r2SCAN+U gives TlCdVF6 (space group Imma) a mean Bader charge on thallium atoms of 0.92 e, a mean Bader charge on cadmium atoms of 1.52 e, a mean Bader charge on vanadium atoms of 2.11 e and a mean Bader charge on fluorine atoms of -0.76 e.